We ran r2SCAN+rVV10 on V2W8Mo2O35 (space group P-1) and found that its cell volume per atom is 14 Å³/atom. We ran r2SCAN+rVV10 with the RPA's correction on a neutral Zn vacancy in zinc telluride and found that its formation energy of a neutral Zn vacancy including the random phase approximation correction is 2.87 eV.